Simulation summary

amorphous oxide with a metal composition of In:Ga:Zn = 2:2:1, Zn atom (bonded to 4 O; 3.35 Å from the defect) at interstitial H (charge +1; as a hydroxyl; nearest metals Ga at 2.2 Å, Ga at 2.5 Å, Ga at 2.7 Å, In at 2.8 Å and Ga at 3.3 Å) / HSE06 on r²SCAN geometries (remark: such values missed their lab check; a learned potential made the glass) / QCC C_Q for Zn-67: -25.9 MHz
Ca-doped polar orthorhombic HfO2 (Pca2₁) with Ca on 3.12% of cation sites and charge-compensating vacancies on 1.56% of O sites, polar-phase (111) in-plane lattice, ε∥ = 0%, this phase in its lowest-energy epitaxial orientation, single quasirandom Hf31CaO63 supercell / DFT-r2SCAN (remark: not checked against measurements) / film energy relative to the polar orthorhombic phase (Pca2_1) film: 0.0 meV per formula unit